r2SCAN on HSE06 geometries gives the Fe_Ga-Ca_Ga complex in wurtzite GaN (charge 0, spin 2, about Cs symmetry, nucleus: Ga with 4 N at 1.92 to 1.96 Å, 3.25 Å from the atom with the most spin, mean of 2 alike) (remark: the isotropic part lacks core polarization; in a test radical the isotropic part was over 25% off the all-electron value) an isotropic ⁶⁹Ga hyperfine coupling a of 17.2 MHz and an axial ⁶⁹Ga hyperfine coupling b (A∥ = a + 2b) of 2.51 MHz.